{"compound": "antiferroelectric PbZrO3", "system": "substitutional S on the O site (SO) (site 5 of 5), substituted fraction x = 1/24", "method": "MACE-MPA-0 (machine-learned potential)", "substitution energy [eV]": 2.82}
{"compound": "tetragonal Cu2ZnSnS4", "space_group": "P-42c", "system": "substitutional In on the Sn site (InSn), substituted fraction x = 1/4", "method": "HSE06", "remark": "doubtful: it includes the strain energy of another functional's geometry", "substitution energy [eV]": 0.21}
{"compound": "Ni2In3", "space_group": "P-3m1", "system": "Lu substituting for In (11-fold site), 1 in 18", "method": "HSE06", "substitution energy [eV]": -0.35}
{"compound": "Sr5Ag2In", "space_group": "Fmmm", "system": "La substituting for Sr (9-fold site), 1 in 20", "method": "r2SCAN+SOC", "remark": "doubtful: it includes the strain energy of another functional's geometry", "substitution energy [eV]": 0.32}
{"compound": "Ba2In2O5", "space_group": "Ima2", "system": "Ge substituting for In (6-fold site), 1 in 8", "method": "HSE06", "remark": "doubtful: it includes the strain energy of another functional's geometry", "substitution energy [eV]": 1.07}
{"compound": "tetragonal Hf5Co2Au", "space_group": "I4/mcm", "system": "substitutional Cu on the Au site (CuAu), substituted fraction x = 1/4", "method": "MS-PBEl", "remark": "doubtful: it includes the strain energy of another functional's geometry", "substitution energy [eV]": 1.27}
{"compound": "rhombohedral Ba2NH", "space_group": "R3m", "system": "substitutional P on the N site (PN), substituted fraction x = 1/7", "method": "r2SCAN", "remark": "doubtful", "substitution energy [eV]": -0.46}
{"compound": "chalcopyrite LiAlTe2", "system": "substitutional Zn on the Al site (ZnAl), substituted fraction x = 1/10", "method": "PBEsol", "substitution energy [eV]": 1.27}
{"compound": "orthorhombic Al4CO4", "space_group": "Cmc21", "system": "substitutional Cl on the C site (ClC), substituted fraction x = 1/4", "method": "PET-OMat-S (machine-learned potential)", "substitution energy [eV]": 2.69}
{"compound": "tetragonal K2CaMgAs2", "space_group": "P-4m2", "system": "substitutional Si on the As site (SiAs), substituted fraction x = 1/8", "method": "r2SCAN", "substitution energy [eV]": 2.85}
{"compound": "double perovskite Sr2AlTaO6", "space_group": "Fm-3m", "system": "substitutional Ga on the Ta site (GaTa), substituted fraction x = 1/4", "method": "PBEsol", "remark": "doubtful", "substitution energy [eV]": 7.95}
{"compound": "rhombohedral Zn7S4Se3", "space_group": "R3", "system": "substitutional I on the Se site (ISe), substituted fraction x = 1/6", "method": "r2SCAN", "substitution energy [eV]": 2.60}